Computed values

With r2SCAN+rVV10 on rev-vdW-DF2 geometries, we obtain for an ordered monolayer of the phosphonic acid C6H6F9O3P (R-PO(OH)2 → RPO3H* + ½ H2, R = 1H,1H,2H,2H-perfluorohexyl) on clean Al(111) (packing density 2.42 molecules/nm², 1 per supercell) (remark: not checked against measurements) a work function of the uncoated surface of 4.16 eV.

Calculations on an ordered monolayer of the alcohol C18H38O (R-OH → RO* + ½ H2, R = octadecyl) on clean Ir(111) (packing density 5.24 molecules/nm², 1 per supercell) with BEEF-vdW on rev-vdW-DF2 geometries (remark: not checked against measurements) yield a work function of the uncoated surface of 5.72 eV.

With optB88-vdW on rev-vdW-DF2 geometries, we obtain for an ordered monolayer of the sulfonic acid C12H26O3S (R-SO3H → RSO3* + ½ H2, R = dodecyl) on clean Ag(111) (packing density 3.97 molecules/nm², 2 per supercell) (remark: not checked against measurements; noisy by about 0.05 eV) a work function of the uncoated surface of 4.81 eV.